First-principles data

Task: estimate the PBE result for the (10-10) face of rhombohedral ordered Cs0.75Rb0.25Br0.5I0.5 in R-3m (film thickness 6.0 Å) (remark: doubtful: it includes the strain energy of another functional's geometry).
Answer: surface energy 0.2 J/m2

Q: What does MACE-MPA-0 (machine-learned potential) give for the (100) surface of WP2 in C2/m (11.2 Å film)?
A: The surface energy is 1.6 J/m2.

As measured, Cu (Fm-3m) has a mean surface energy of 1.67 J/m² (solid-vapour, used for boundary data at 1065 C).
Q: What does r²SCAN give for the (111) surface of Cu in Fm-3m (4.2 Å film) (remark: doubtful: it includes the strain energy of another functional's geometry)?
A: The surface energy is 1.5 J/m2.

Q: What does PBE give for the (110) face of cubic CdS in F-43m (film thickness 12.6 Å)?
A: The surface energy is 0.3 J/m2.

Task: estimate the PBEsol result for the (11-20) face of rhombohedral ordered AlP0.2As0.6Sb0.2 in R3m (film thickness 8.1 Å).
Answer: surface energy 0.7 J/m2

Q: What does PBEsol give for the (110) face of cubic SnLiMg in F-43m (film thickness 9.0 Å)?
A: The surface energy is 0.5 J/m2.

Measurements on Ni (Fm-3m) find a mean surface energy of 1.82 J/m².
Q: What does WC give for the (0001) face of hexagonal close-packed Ni (film thickness 15.9 Å) (remark: doubtful: it includes the strain energy of another functional's geometry)?
A: The surface energy is 2.2 J/m2.

Q: What does PET-MAD-S 1.6 (machine-learned potential) give for the (11-20) face of trigonal ordered Hg0.5Zn0.5S0.75Se0.25 in P3m1 (film thickness 4.1 Å)?
A: The surface energy is 0.3 J/m2.

Task: estimate the PW91 result for the (11-20) face of trigonal NbGeCSi in P3m1 (film thickness 5.5 Å) (remark: doubtful: it includes the strain energy of another functional's geometry).
Answer: surface energy 1.1 J/m2

Q: What does MACE-MPA-0 (machine-learned potential) give for the (100) surface of Zr3Ga2 in P4/mbm (3.6 Å film)?
A: The surface energy is 1.8 J/m2.

Task: estimate the SCAN result for the (010) surface of Ga5As3Sb2 in Cm (4.2 Å film) (remark: doubtful: it includes the strain energy of another functional's geometry).
Answer: surface energy 0.5 J/m2

Task: estimate the SevenNet-l3i5+D3(BJ) (machine-learned potential) result for the (100) surface of MgGeO3 in C2/m (5.3 Å film).
Answer: surface energy 1.0 J/m2

Task: estimate the PET-OMat-S (machine-learned potential) result for the (10-10) surface of Co2PtSi6 in P-3m1 (9.9 Å film).
Answer: surface energy 1.5 J/m2

Q: What does PET-OMat-S (machine-learned potential) give for the (11-20) face of rhombohedral ordered Ga0.5Al0.5Sb0.25As0.75 in R3m (film thickness 4.1 Å)?
A: The surface energy is 0.5 J/m2.

Task: estimate the PET-MAD-S 1.6+D3(BJ) (machine-learned potential) result for the (11-20) face of trigonal CaSr2F6 in P-3m1 (film thickness 7.9 Å).
Answer: surface energy 0.7 J/m2

Q: What does PW91 give for the (010) face of marcasite FeTe2 (film thickness 12.3 Å) (remark: doubtful: it includes the strain energy of another functional's geometry)?
A: The surface energy is 1.0 J/m2.

Task: estimate the PW91 result for the (100) face of tetragonal ordered SrHf0.5Zr0.5O3 in I4/m (film thickness 11.5 Å) (remark: doubtful: it includes the strain energy of another functional's geometry).
Answer: surface energy 1.2 J/m2

Task: estimate the PBEsol result for the (010) face of hexagonal MoTiSi2 in P-6m2 (film thickness 4.4 Å).
Answer: surface energy 2.2 J/m2

In experiments on MgO (Fm-3m), the surface energy is 1.2 J/m² ((001) face, extrapolated to 0 K, cleavage or contact angle).
Q: What does r²SCAN give for the (001) face of cubic MgO in Pm-3n (film thickness 9.4 Å) (remark: doubtful: it includes the strain energy of another functional's geometry)?
A: The surface energy is 2.4 J/m2.

Q: What does LDA give for the (001) surface of PaC2 in I4/mmm (9.1 Å film) (remark: doubtful: it includes the strain energy of another functional's geometry)?
A: The surface energy is 1.9 J/m2.

Q: What does MACE-MPA-0+D3(BJ) (machine-learned potential) give for the (110) face of orthorhombic GaLiNa2As2 in Cmce (film thickness 4.6 Å)?
A: The surface energy is 0.8 J/m2.

Q: What does WC give for the (110) face of L10 CuNi (film thickness 3.5 Å)?
A: The surface energy is 2.5 J/m2.

Task: estimate the PET-OMat-S (machine-learned potential) result for the (11-20) surface of MgSnCTe in R3m (5.8 Å film).
Answer: surface energy 0.1 J/m2

Task: estimate the PBEsol result for the (11-20) surface of Hf2CH in R-3m (8.2 Å film).
Answer: surface energy 2.9 J/m2

Q: What does vdW-DF-C09 give for the (110) face of L10 PtNi in P4/mmm (film thickness 9.5 Å) (remark: doubtful: it includes the strain energy of another functional's geometry)?
A: The surface energy is 2.9 J/m2.

Q: What does PET-MAD-S 1.6 (machine-learned potential) give for the (100) face of tetragonal ordered AlAs0.5Sb0.5 in P-4m2 (film thickness 10.6 Å)?
A: The surface energy is 0.7 J/m2.

Task: estimate the LDA result for the (100) face of monoclinic Al2Ni in C2/m (film thickness 6.3 Å) (remark: doubtful: it includes the strain energy of another functional's geometry).
Answer: surface energy 1.8 J/m2

Q: What does PET-OMat-S (machine-learned potential) give for the (110) face of tetragonal YGdN2 in P4/mmm (film thickness 9.8 Å)?
A: The surface energy is 0.9 J/m2.

Task: estimate the MACE-MPA-0 (machine-learned potential) result for the (10-10) face of wurtzite AlN in P63mc (film thickness 5.4 Å).
Answer: surface energy 1.9 J/m2

Task: estimate the LDA result for the (010) surface of W3GeSi5 in Fmm2 (13.8 Å film) (remark: doubtful: it includes the strain energy of another functional's geometry).
Answer: surface energy 2.7 J/m2

Task: estimate the MACE-MPA-0 (machine-learned potential) result for the (11-20) face of trigonal YLaO3 in P-3m1 (film thickness 7.6 Å).
Answer: surface energy 1.1 J/m2

Q: What does r2SCAN+rVV10 give for the (110) face of tetragonal ordered CdS0.5Se0.5 in P4/mmm (film thickness 8.3 Å) (remark: doubtful: it includes the strain energy of another functional's geometry)?
A: The surface energy is 0.5 J/m2.